DFT results

Calculations on amorphous Si83Zr9Al8 oxide with r2SCAN+rVV10 (remark: a learned potential made the glass; the cells have voids) yield a Cahill-Pohl lower limit to the thermal conductivity at room temperature of 0.97 W/m·K, a κ<sub>min</sub> (Cahill-Pohl, high-T limit) of 1.1 W/m·K, a longitudinal sound velocity of 5.40 km/s and a transverse sound velocity v<sub>t</sub> of 3.34 km/s.
With r2SCAN+rVV10, we obtain for melt-quenched amorphous Si<sub>37</sub>Te<sub>40</sub>Se<sub>23</sub> (remark: a learned potential made the glass; its conductivities tend to be high) a Cahill-Pohl lower limit to the thermal conductivity at room temperature of 0.27 W/m·K, a κ<sub>min</sub> (Cahill-Pohl, high-T limit) of 0.27 W/m·K, a longitudinal sound velocity of 2.44 km/s and a transverse sound velocity v<sub>t</sub> of 1.34 km/s.
Calculations on melt-quenched amorphous As<sub>12</sub>Ge<sub>33</sub>Se<sub>55</sub> with r2SCAN+rVV10 (remark: a learned potential made the glass; its conductivities tend to be high) yield a Cahill-Pohl lower limit to the thermal conductivity at room temperature of 0.30 W/m·K, a κ<sub>min</sub> (Cahill-Pohl, high-T limit) of 0.31 W/m·K, a longitudinal sound velocity of 2.44 km/s and a transverse sound velocity v<sub>t</sub> of 1.35 km/s.
Calculations on melt-quenched amorphous 46ZnO–29GeO<sub>2</sub>–25SnO<sub>2</sub> (mol%) with r2SCAN+rVV10 (remark: a learned potential made the glass) yield a Cahill-Pohl lower limit to the thermal conductivity at room temperature of 0.96 W/m·K, a κ<sub>min</sub> (Cahill-Pohl, high-T limit) of 1.1 W/m·K, a longitudinal sound velocity of 5.02 km/s and a transverse sound velocity v<sub>t</sub> of 2.63 km/s.
With r2SCAN+rVV10, we obtain for melt-quenched amorphous Sb<sub>23</sub>Ge<sub>9</sub>In<sub>5</sub>Se<sub>63</sub> (remark: a learned potential made the glass; its conductivities tend to be high) a Cahill-Pohl lower limit to the thermal conductivity at room temperature of 0.26 W/m·K, a κ<sub>min</sub> (Cahill-Pohl, high-T limit) of 0.27 W/m·K, a longitudinal sound velocity of 2.29 km/s and a transverse sound velocity v<sub>t</sub> of 1.20 km/s.
Calculations on melt-quenched amorphous 87ZrO<sub>2</sub>–13Y<sub>2</sub>O<sub>3</sub> (mol%) with r2SCAN+rVV10 (remark: a learned potential made the glass) yield a Cahill-Pohl lower limit to the thermal conductivity at room temperature of 1.0 W/m·K, a κ<sub>min</sub> (Cahill-Pohl, high-T limit) of 1.2 W/m·K, a longitudinal sound velocity of 5.84 km/s and a transverse sound velocity v<sub>t</sub> of 3.04 km/s.
Calculations on amorphous Nb61Si26Zr13 oxide with r2SCAN+rVV10 (remark: a learned potential made the glass; the cells have voids) yield a Cahill-Pohl lower limit to the thermal conductivity at room temperature of 0.85 W/m·K, a κ<sub>min</sub> (Cahill-Pohl, high-T limit) of 0.94 W/m·K, a longitudinal sound velocity of 4.74 km/s and a transverse sound velocity v<sub>t</sub> of 2.68 km/s.
Calculations on melt-quenched amorphous 33.3In<sub>2</sub>O<sub>3</sub>–40SiO<sub>2</sub>–26.7ZnO (mol%) with r2SCAN+rVV10 (remark: a learned potential made the glass) yield a Cahill-Pohl lower limit to the thermal conductivity at room temperature of 0.93 W/m·K, a κ<sub>min</sub> (Cahill-Pohl, high-T limit) of 1.0 W/m·K, a longitudinal sound velocity of 5.10 km/s and a transverse sound velocity v<sub>t</sub> of 2.61 km/s.